Calculated properties

Cs2 I3 Rb1 (P-3m1, trigonal) | DFT-PBEsol | directional harmonic mean hole mass ⟨1/mh*⟩⁻¹ 1.109 m0 | Hill shear modulus 4.69 GPa | VRH Young's modulus 12.22 GPa | elastic stiffness constant C11 16.34 GPa | elastic stiffness constant C12 5.74 GPa
Lu1 O6 Sb1 Ti1 (P312, trigonal) | DFT (LDA) (remark: doubtful) | directional harmonic mean hole mass ⟨1/mh*⟩⁻¹ 2.341 m0
Br2 Hf1 I4 Tl2 (C2/m, monoclinic) | TASK | directional harmonic mean hole mass ⟨1/mh*⟩⁻¹ 1.249 m0
SrAgPO4 (Cmcm) | SOGGA11 | directional harmonic mean hole mass ⟨1/mh*⟩⁻¹ 1.631 m0
B1 Ga4 P5 (I-4m2, tetragonal) | DFT-r2SCAN | directional harmonic mean hole mass ⟨1/mh*⟩⁻¹ 0.240 m0
Au2 Cs1 H6 Rb1 (I-4m2, tetragonal) | DFT-PBEsol | directional harmonic mean hole mass ⟨1/mh*⟩⁻¹ 0.405 m0 | Hill shear modulus 9.05 GPa | VRH Young's modulus 22.93 GPa | highest Γ-point phonon frequency of the simulation cell 1914 cm⁻¹ | mixing energy relative to CsAuH3 and RbAuH3 in the I4/mmm structure 4.479 meV atom⁻¹ | Poisson's ratio νH in the Hill approximation 0.268
LiTiNO (P-6m2) | TASK | directional harmonic mean hole mass ⟨1/mh*⟩⁻¹ 1.159 m0
Al4 As4 Se1 Zn1 (R3m, rhombohedral) | optB88-vdW | directional harmonic mean hole mass ⟨1/mh*⟩⁻¹ 0.290 m0